{"formula": "OSG (SiCOH) with one methyl group per three Si atoms (modeled as Si30C10O55H30)", "case": "reaction Si-O + CH3OH → Si-OCH3 + H-O of one molecule with one Si-O bond, at one 1.6 Å bond picked as typical, with the attacked Si bonded to 4 O, and the leaving O to 2 Si at an angle of 147° to the bond", "xc": "r2SCAN+rVV10", "remark": "not checked against measurements; the glass is a bond-switching model", "energy of the molecular precursor state relative to the gas-phase molecule plus the empty glass [eV]": -0.41}